According to HSE06, manganese substituting for lanthanum (Mn_{La}) in hexagonal lanthanum oxide (charge 0, spin 2, about C1 symmetry, nucleus: La with 7 O at 2.34 to 2.98 Å, 3.91 Å from the atom with the most spin) (remark: hardly checked against measurements for such a metal; the isotropic part lacks core polarization) has an isotropic part of the ¹³⁹La hyperfine tensor of 3.43 MHz and an axial component T of the ¹³⁹La A-tensor (A∥ = a_iso + 2T) of 0.33 MHz.

According to r²SCAN on HSE06 geometries, the copper–lanthanum complex (Cu_{i}–La_{Hf}) in monoclinic hafnium oxide (charge +1, spin 1/2, about C1 symmetry, nucleus: La with 7 O at 2.23 to 2.46 Å, part of the defect, 3.07 Å from the atom with the most spin) (remark: hardly checked against measurements for such a metal; the isotropic part lacks core polarization) has an isotropic part of the ¹³⁹La hyperfine tensor of -5.45 MHz and an axial component T of the ¹³⁹La A-tensor (A∥ = a_iso + 2T) of 0.76 MHz.

At the PBEsol on HSE06 geometries level, the lanthanum–hafnium complex (La_{Zr}–Hf_{Zr}) in monoclinic zirconia (charge 0, spin 1/2, about C1 symmetry, nucleus: La with 7 O at 2.25 to 2.45 Å, part of the defect, 2.38 Å from the atom with the most spin) (remark: a lower, rearranged state exists; the isotropic part lacks core polarization) shows an isotropic part of the ¹³⁹La hyperfine tensor of 90.0 MHz and an axial component T of the ¹³⁹La A-tensor (A∥ = a_iso + 2T) of 43.2 MHz.

At the r²SCAN on HSE06 geometries level, F on O's site next to La on Zr's site in ZrSiO4 in I41/amd (charge +1, spin 1/2, about C1 symmetry, nucleus: La with 7 O at 2.25 to 2.46 Å and 1 F at 2.41 Å, part of the defect, 4.87 Å from the atom with the most spin) (remark: the defect's images may have set the spin's place; the isotropic part lacks core polarization) shows an isotropic part of the ¹³⁹La hyperfine tensor of 14.9 MHz and an axial component T of the ¹³⁹La A-tensor (A∥ = a_iso + 2T) of 11.0 MHz.